First-principles data

a search for surface states (r2SCAN+rVV10) predicts that Ag2BeSiSe2S2 [No. 1] (remark: may differ on a face or cut of like energy; a learned potential puts a cut that couldn't be used 0.12 J/m² lower) has a calculated in-gap extent of unoccupied surface states below the bulk CBM of 0.00 eV, a calculated extent of occupied surface states into the band gap of 0.11 eV and a calculated energy range of the band gap covered by surface states of 0.11 eV.